DFT results

- RhPtPb4 (Cmme), (110) surface, 10.1 Å film: DFT (PBE) vacuum work function 4.0 eV
- Cs₂O₆BrCl(010) surface (No. 8), 6.4 Å thick: DFT (PBEsol) mean nearest-neighbor separation 1.882 Å, extent of the slab's atomic coordinates along the surface normal 5.341 Å, minimum atomic pair distance r_min 1.490 Å
- Pd₂SiGe (No. 26): MACE-MPA-0 (machine-learned potential) volume 16 Å³ per atom
- SnGe₃SSe₃ (No. 6), neutral selenium monovacancy (V_Se) (site 3 of 3), simulation box of 32 atoms: rVV10 average nearest-neighbor outward relaxation at the defect site -0.420 Å, greatest distance moved by any host atom 0.517 Å
- K₃RbCd₄Cl₁₂ (No. 229): DFT (PBE) crystallographic density Dx 3.095 g/cc, mean nearest-neighbor separation 2.840 Å, a 10.50 Å, average nearest-neighbor distance around Rb (CN = 12) 3.728 Å, average nearest-neighbor distance around K (CN = 12) 3.705 Å
- TlBiSe₂(112̄0) surface (No. 166), 4.3 Å thick: DFT (PBEsol) computed Eg 1.6 eV
- AlTaCSi (R3m), (11-20) surface, 7.6 Å film: DFT (PBE) density of states within about 0.2 eV of the Fermi energy 0.214 states/eV per atom
- W₂NbC₃ (No. 8): DFT (PBEsol) computed Eg 0.0 eV
- CdZnO₂, thin film exposing the (112̄0) face, ≈8-Å-thick layer, indices in the ordered crystal's lattice basis: DFT (r2SCAN) CBM depth below vacuum 4.8 eV
- CdHgSTe(112̄0) surface (No. 160), 8.7 Å thick: DFT (PBEsol) CBM depth below vacuum 4.5 eV
- ZrTi₂N₃(100) surface (No. 12), 13.0 Å thick: DFT (PBEsol) computed Eg 0.0 eV
- antifluorite Mg₂Sn(111) surface (No. 225), 7.8 Å thick: DFT (PBEsol) ionization energy 3.6 eV
- Sn3Si2Ge (I-4m2): PET-OMAD-S (machine-learned potential) K0 56 GPa
- SnGe₁₃Si₂ (No. 156), substitutional bismuth impurity at the germanium site (Bi_Ge) (site 8 of 13), substitution level 1/39: PW91 (remark: doubtful: it includes the strain energy of another functional's geometry) ΔE_sub 1.2 eV
- Mg3ZnO4 (C2/m), In substituting for Zn, 1 in 4: SevenNet-l3i5 (machine-learned potential) ΔE_sub 2.0 eV
- ilmenite-type CdSnO₃(112̄0) surface, 11.0 Å thick: DFT (PBEsol) computed Eg 1.1 eV; vs expt.: bulk CdSnO3 (ilmenite, R-3): band gap = 3.07 eV
- Ga2AlAs3 (Imm2), (010) surface, 12.1 Å film: HSE06@PBE computed Eg 1.5 eV
- InScO₃(100) surface (No. 12), 11.5 Å thick: DFT (PBEsol) specific surface energy 1.0 J m⁻²
- TaMoSe₄ (No. 8), neutral selenium monovacancy (V_Se) (site 2 of 4), simulation box of 36 atoms: r2SCAN+rVV10 average nearest-neighbor outward relaxation at the defect site 0.201 Å, greatest distance moved by any host atom 0.462 Å
- CsRbTl₂BrCl₅ (No. 44): hybrid DFT (HSE06) computed Eg 1.3 eV
- Nb(001) surface, 8.2 Å thick: EAM (force field) specific surface energy 2.4 J m⁻²; vs expt.: Nb (Im-3m): mean surface energy = 2.1 J/m² (high temperature, near melting point)
- MoSSe (No. 187), neutral molybdenum-on-selenium antisite defect (Mo_Se), simulation box of 24 atoms: DFT (LDA) (remark: doubtful) total magnetization of the cell 1.992 Bohr magnetons, largest local magnetic moment (spin contribution) 1.609 Bohr magnetons
- LiAsSe₂(110) surface (No. 12), 5.4 Å thick: PBE+D3 (remark: doubtful: it includes the strain energy of another functional's geometry) specific surface energy 0.3 J m⁻²
- In₂GaAlP₄ (No. 160), neutral gallium-on-indium antisite defect (Ga_In) (site 2 of 2), 32 atoms per supercell, pure elements as reference: DFT (r2SCAN) formation enthalpy -0.3 eV
- TiNbRu₂, thin film exposing the (110) face, thickness ≈ 9 Å, Co substituted for the outermost Ru: DFT (PBEsol) (remark: doubtful) density of states within about 0.2 eV of the Fermi energy 0.896 states/eV per atom
- MoAl₅(101̄0) surface (No. 182), 12.7 Å thick: DFT (LDA) density of states within about 0.2 eV of the Fermi energy 0.338 states/eV per atom
- Mo4S2Se5Te (P3m1), N substituting for S (site 1 of 2), 1 in 6: PBE+D3(BJ) ΔE_sub 2.0 eV
- 3R-MoS₂, isolated sheet, 1-layer: DFT (LDA) electron band mass 0.46 m_0
- Lu₂CdS₄ (No. 141), neutral sulfur monovacancy (V_S), simulation box of 28 atoms: DFT (PBEsol) average nearest-neighbor outward relaxation at the defect site -0.234 Å, greatest distance moved by any host atom 1.196 Å
- Ge₅Si₃C₂(112̄0) surface (No. 160), 7.2 Å thick: DFT (PBEsol) vacuum work function 4.7 eV
- HfOS (No. 198): DFT (PBEsol) heat of formation -2.7 eV/atom
- Zn₃SeTe₂ (No. 156): RPBE+D3 computed smallest direct gap 0.756 eV